Ru3Ni (space group Pmmm), (110) surface, 8.6 Å film by DFT (PBEsol) => surface energy 2.6 J/m²
Al1 As3 Ga1 In1 (space group P3m1), (112̄0) slab, 8.1 Å film by MACE-MPA-0+D3(BJ) (machine-learned potential) => surface energy 0.7 J/m²
Ge2 Ir1 Ni1 Pd2 (space group P2₁/m), (010) slab, 5.7 Å film by DFT (PBE) => surface energy 1.5 J/m²
CaAl2Ge2 (space group P-3m1), (11-20) surface, 6.3 Å film by revPBE+D3(BJ) (remark: doubtful: it includes the strain energy of another functional's geometry) => surface energy 1.2 J/m²
titanium monosilicide (space group Cmmm), (100) slab, 5.4 Å film by r²SCAN+rVV10 => surface energy 1.8 J/m²
In2 S1 Se1 (space group Pmn2₁), (100) slab, 8.2 Å film by PET-OMat-S (machine-learned potential) => surface energy 0.4 J/m²
C2 Hf1 Zr1 (space group P4/mmm), (110) slab, 9.3 Å film by MACE-MPA-0 (machine-learned potential) => surface energy 2.0 J/m²
C1 Si7 (space group Cm), (010) slab, 7.3 Å film by r2SCAN meta-GGA => surface energy 1.4 J/m²
β-germanium nitride (space group P6₃/m), (0001) slab, 6.2 Å film by WC (remark: doubtful: it includes the strain energy of another functional's geometry) => surface energy 2.1 J/m²
Ag2 Ni1 Pd1 (space group Pmmm), (110) slab, 4.6 Å film by DFT (PBE) => surface energy 1.0 J/m²
Cd1 Mg1 Te2 (space group R3m), (112̄0) slab, 7.0 Å film by MACE-MPA-0 (machine-learned potential) => surface energy 0.2 J/m²
Cu2Sb-type MnAlGe (space group P4/nmm), (100) surface, 9.6 Å film by DFT (PBEsol) => surface energy 1.7 J/m²